MgYRh<sub>2</sub>Si<sub>2</sub> [P-3m1, #164]; PBEsol (remark: without LO-TO splitting); highest phonon wavenumber at q = 0 (without LO–TO splitting): 373 cm^-1